Computed values

fcc Rh Σ3(112)[1-10] symmetrical tilt grain boundary with N solute, solute concentration at the boundary of 1 atom/0.71 nm² by RPBE (remark: only its sign in r2SCAN was checked against measurements) → solute-induced change in the work of separation per solute atom in the Rice-Wang model, solute staying where cleavage leaves it (negative = embrittling) -1.14 eV
O at the Rh(111)/TiN(111) coincidence interface with Ti-terminated TiN, 1 solute per 1.00 nm², 16:13 surface unit cell match, twist angle 13.9°, TiN strain -0.4% and -0.4% by RPBE (remark: the same calculation in r2SCAN missed its lab check; an idealized interface, with no sites tried inside the TiN; the conductor would break within itself first) → free-surface minus interface segregation energy per solute atom (Rice-Wang, negative = embrittling), with the solute on the Rh fracture surface -0.64 eV
interstitial N at the metastable form of the coincidence interface of C54 TiSi2(001) with N-terminated TiN(111), one solute atom per 1.38 nm², matched at 7:19 surface cells, rotated by 4.2°, TiN strained by -3.1% and -3.6%, with a the shortest axis and c the longest by r2SCAN meta-GGA (remark: this method missed its lab check; an idealized interface, with no sites tried inside the TiN; the clean interface may be only metastable; the fracture surfaces are metastable; the host has moments that may be an artifact; the conductor would break within itself first) → solute-induced change in the work of separation per solute atom in the Rice-Wang model, solute on the TiSi2 side after fracture (negative = embrittling) -2.57 eV, shift in the work of separation per unit interface area due to segregation, for cleavage leaving the solute on TiSi2 -0.30 J/m2
N solute at the Σ9(114)[1-10] STGB in bcc Mo, solute concentration at the boundary of 1 atom/0.84 nm² by DFT (PBEsol) (remark: only its sign in r2SCAN was checked against measurements) → Rice-Wang change in work of separation per solute atom, solute at its most stable site on either fracture surface (negative if embrittling) -0.51 eV